InCrSe3 [R3m]
functional: r2SCAN+rVV10
ρ_calc: 5.48 g/cm^3
energy relative to competing phases: 45 meV per atom
cohesive energy of the solid: 3.61 eV atom⁻¹

CoGa2Te4 [I-4]
functional: DFT (r2SCAN)
ρ_calc: 5.56 g/cm^3
energy relative to competing phases: 18 meV per atom
cohesive energy of the solid: 3.09 eV atom⁻¹

layered α-lithium aluminate
functional: r2SCAN+D4
ρ_calc: 3.46 g/cm^3
energy relative to competing phases: -87 meV per atom
measured: density 3.41 g/cm³ (α)

MgNiB [P6222]
functional: DFT (r2SCAN)
ρ_calc: 4.66 g/cm^3
energy relative to competing phases: 131 meV per atom
cohesive energy of the solid: 4.35 eV atom⁻¹
DOS at the Fermi level: 0.40 per eV per atom

TiFeAs [Pnma]
functional: DFT-PBE
ρ_calc: 7.25 g/cm^3
energy relative to competing phases: -72 meV per atom
cohesive energy of the solid: 5.08 eV atom⁻¹
DOS at the Fermi level: 0.78 per eV per atom

B2 sodium chloride [Pm-3m]
functional: DFT (r2SCAN)
ρ_calc: 2.34 g/cm^3
energy relative to competing phases: 160 meV per atom
cohesive energy of the solid: 3.12 eV atom⁻¹
measured: NaCl (Fm-3m): cohesive energy 640.15 kJ/mol (298 K); NaCl (rock salt, Fm-3m): density 2.17 g/cm³

Cr2SbO6 [P-31c]
functional: DFT (r2SCAN)
ρ_calc: 5.82 g/cm^3
energy relative to competing phases: 125 meV per atom
cohesive energy of the solid: 4.86 eV atom⁻¹
DOS at the Fermi level: 0.37 per eV per atom

disodium hydrogen phosphate [P21]
functional: DFT (r2SCAN)
ρ_calc: 2.61 g/cm^3
energy relative to competing phases: -5 meV per atom
cohesive energy of the solid: 4.58 eV atom⁻¹
measured: Na2HPO4 (nahpoite, P21/m): density 2.58 g/cm³ (X-ray density from cell)

Cu4ZnFeGe2S8 [Amm2]
functional: DFT (r2SCAN)
ρ_calc: 4.37 g/cm^3
energy relative to competing phases: 2 meV per atom
cohesive energy of the solid: 3.84 eV atom⁻¹

W3Se4Br2Cl2 [Cm]
functional: r2SCAN+rVV10
ρ_calc: 7.25 g/cm^3
energy relative to competing phases: -8 meV per atom
cohesive energy of the solid: 4.52 eV atom⁻¹

MgCoB [P4/nmm]
functional: DFT-PBEsol
ρ_calc: 4.55 g/cm^3
DOS at the Fermi level: 0.21 per eV per atom

BaVN2 [P4/nmm]
functional: DFT (r2SCAN)
ρ_calc: 5.80 g/cm^3

SbAs [R3m]
functional: r2SCAN+rVV10
ρ_calc: 6.31 g/cm^3
energy relative to competing phases: -11 meV per atom
cohesive energy of the solid: 2.94 eV atom⁻¹
DOS at the Fermi level: 0.09 per eV per atom
measured: SbAs (hexagonal, R-3m): density 6 g/cm³ (298 K)

SbAs7 [R3]
functional: r2SCAN+rVV10
ρ_calc: 5.43 g/cm^3
energy relative to competing phases: 50 meV per atom
cohesive energy of the solid: 2.98 eV atom⁻¹

Mo3CoB3 [Cmcm]
functional: DFT (r2SCAN)
ρ_calc: 8.84 g/cm^3
energy relative to competing phases: -5 meV per atom
cohesive energy of the solid: 6.23 eV atom⁻¹
DOS at the Fermi level: 0.46 per eV per atom

YMnAl [R-3m]
functional: DFT (r2SCAN)
ρ_calc: 4.67 g/cm^3
cohesive energy of the solid: 3.99 eV atom⁻¹
DOS at the Fermi level: 0.718 per eV per atom